DFT results

At the r2SCAN level, Ru4C (space group P-3m1) shows an energy of formation of 0.2 eV per atom. According to r2SCAN, Sr2Fe3PoO6 (space group Fmm2) has an energy of formation of -2.0 eV per atom.